First-principles data

When wurtzite beryllium sulphide (at 3 GPa) is calculated with HSEsol, the minimum optical phonon frequency ω$_{min}$ at the Γ point (imaginary modes negative) is 161.7 cm⁻¹.

When Cs$_{2}$SrCdCl$_{6}$ [Fm$\bar{3}$m] (-0.8% biaxial strain in the (110) plane) is calculated with r²SCAN, the crystallographic density D$_{x}$ is 3.501 g/cm³, the nearest-neighbor distance averaged over all atoms is 2.875 Å, the distance from cesium to the closest atom in its first coordination shell is 3.828 Å, the longest center-to-vertex distance in the Cs coordination polyhedron is 3.888 Å and the out-of-plane strain ε$_{⊥}$ for the (110) orientation is 0.746 %.

We ran PBEsol on CdAs2 [I4122] (at 4.5 GPa) and found that its Voigt–Reuss–Hill shear modulus is 16.74 GPa, its Hill-averaged Young's modulus is 46.31 GPa, its elastic stiffness constant C$_{11}$ is 65.36 GPa, its elastic stiffness constant C$_{12}$ is 61.63 GPa and its elastic stiffness constant C$_{13}$ is 60.99 GPa.

When Ir$_{4}$NiSi$_{2}$ [R$\bar{3}$m] is calculated with vdW-DF2, the electronic density of states near the Fermi level (within about 0.2 eV) is 0.583 states/eV per atom.

When CsAuAlF$_{6}$ [C2] is calculated with r2SCAN+rVV10, the electronic density of states near the Fermi level (within about 0.2 eV) is 0.609 states/eV per atom.

We ran PBEsol on Ir$_{2}$Si [Fm$\bar{3}$m] and found that its heat of formation is -0.47 eV/atom.

When SrCaAl$_{2}$Si$_{2}$O$_{8}$F$_{2}$ [C2] (-0.75% biaxial strain in the (010) plane) is calculated with evGW0@r2SCAN, the theoretical E$_{gap}$ is 8.47 eV.

We ran PBEsol on SrCu$_{2}$O$_{3}$ [Cmmm] (at 15 GPa) and found that its change in cell volume is -12.44 %.

When Al3P2Sb [I-4m2] is calculated with LDA (remark: without LO-TO splitting), the highest-frequency Γ mode without LO–TO splitting is 420 cm⁻¹.

When Ba$_{3}$MgO$_{4}$ [Pm$\bar{3}$m] is calculated with vdW-DF2, the heat of formation is -2.72 eV/atom.

We ran revM06 on Sr$_{3}$ZnN$_{2}$O [P4/mmm] (on the lattice of Ba3ZnN2O) and found that its theoretical E$_{gap}$ is 2.65 eV.

We ran PET-OMat-S (machine-learned potential) on Hg$_{2}$PtCu$_{3}$ [P$\bar{3}$m1] (remark: without LO-TO splitting) and found that its highest-frequency Γ mode without LO–TO splitting is 166 cm⁻¹.